Computed values

At the PBEsol level, trigonal InGa2N3 in P3m1, trigonal shows a theoretical largest energy gap near the Fermi level of 0.299 eV and a theoretical energy separation between the highest filled and lowest empty states of 0.299 eV.
According to LDA, triclinic MgH4As2O8 in P-1, triclinic has a theoretical largest energy gap near the Fermi level of 3.422 eV and a theoretical energy separation between the highest filled and lowest empty states of 3.422 eV.
At the PBEsol level, a neutral Si monovacancy (V(Si)) in trigonal TiSiC2 in P3m1, trigonal (36-atom cell) shows a theoretical largest energy gap near the Fermi level of 0.510 eV and a theoretical energy separation between the highest filled and lowest empty states of 0.000 eV.
According to PBEsol0, Se substituting for Cl (Se(Cl)) in vacancy-ordered double perovskite Rb2PtCl6 (4.17% Se) (remark: doubtful) has a theoretical largest energy gap near the Fermi level of 2.048 eV.
According to RPBE, C substituting for N (C(N)) in wurtzite H4NF (1 in 6) (remark: doubtful) has a theoretical largest energy gap near the Fermi level of 3.083 eV.
At the r2SCAN level, tetragonal ordered W0.5Mo0.5O3 in P4cc, tetragonal shows a theoretical largest energy gap near the Fermi level of 1.186 eV and a theoretical energy separation between the highest filled and lowest empty states of 1.186 eV.
According to PW91, a neutral Li monovacancy (V(Li)) (next to 8 Li) in cubic Li3Sb (32-atom cell) (remark: doubtful) has a theoretical largest energy gap near the Fermi level of 0.810 eV. Experiment gives undoped Li3Sb (β, Fm-3m) a band gap of 1.25 eV.
At the HSE06+D3(BJ) level, Sb substituting for Se (site 2 of 2) in Cd2Zn2Se3Te in Pmm2 (1 in 12) shows a theoretical largest energy gap near the Fermi level of 0.858 eV, a theoretical energy separation between the highest filled and lowest empty states of 0.221 eV, a total spin magnetic moment of the cell of 1 μ_B and a highest spin magnetic moment among all atomic sites of 0.213 μ_B.